DFT results

* WMoS4, sheet, +1.5% uniaxial strain along a shortest lattice vector: DFT (PBEsol) ionization potential (IP) 5.9 eV
* WMoO₆, freestanding sheet, +3% equibiaxial in-plane strain: LAK (remark: doubtful) ionization potential (IP) 8.0 eV
* ZrTiSeS₃O₂, freestanding sheet, +4% equibiaxial in-plane strain: DFT-LDA (remark: doubtful) ionization potential (IP) 5.8 eV
* HgGeBr5Cl, sheet: DFT (PBEsol) (remark: doubtful) ionization potential (IP) 6.8 eV
* Pb₂Si₄As₃P₃, freestanding sheet: DFT-LDA (remark: doubtful) ionization potential (IP) 5.3 eV
* In₃GaSe₃S, freestanding sheet, -1.2% equibiaxial in-plane strain: DFT (PBE) (remark: doubtful) ionization potential (IP) 6.0 eV
* HfZrS2Se2, sheet, +1% biaxial strain in its plane: DFT (PBEsol) ionization potential (IP) 5.9 eV
* SnSSe, freestanding sheet: HSE06 hybrid DFT ionization potential (IP) 6.6 eV
* AlNbAs2Br2, sheet: DFT (PBEsol) (remark: doubtful) ionization potential (IP) 5.4 eV
* GeSb₂S₄, freestanding sheet: DFT-LDA (remark: doubtful) ionization potential (IP) 5.0 eV
* MoSeTe, freestanding sheet, uniaxially strained in-plane by +1.2%, normal to a shortest lattice vector: DFT (PBE) ionization potential (IP) 5.0 eV
* Mo₃S₅Se, freestanding sheet: PW91 (remark: doubtful) ionization potential (IP) 5.7 eV
* InGaS2, sheet, on the lattice of InGaSe2: MS2 (remark: doubtful) ionization potential (IP) 6.4 eV
* InTe, freestanding sheet: revPBE+SOC ionization potential (IP) 5.2 eV
* InSe, freestanding sheet, -2% equibiaxial in-plane strain: HSE06 hybrid DFT ionization potential (IP) 6.6 eV
* Sn₂S₃Se, freestanding sheet: r2SCAN meta-GGA (remark: doubtful) ionization potential (IP) 6.6 eV
* MoSe₂, freestanding sheet: DFT (PBEsol) ionization potential (IP) 5.4 eV
* GeSe, sheet: DFT (PBE) (remark: doubtful) ionization potential (IP) 6.1 eV
* NiV₂O₆, freestanding sheet, +0.5% equibiaxial in-plane strain: PBEsol+U ionization potential (IP) 6.7 eV
* BiSbSe₃, freestanding sheet: DFT-LDA ionization potential (IP) 5.8 eV
* BiSbTa2O4S4, sheet: LAK (remark: doubtful) ionization potential (IP) 6.5 eV
* InSbSeTe₂, freestanding sheet: r2SCAN meta-GGA ionization potential (IP) 5.7 eV
* VSSe, freestanding sheet, same cell size and shape as MoSSe: r2SCAN meta-GGA ionization potential (IP) 6.0 eV
* CdSn3O4, sheet, +2% uniaxial strain in its plane, at right angles to a shortest lattice vector, other dimensions held: DFT (PBEsol) (remark: doubtful) ionization potential (IP) 4.5 eV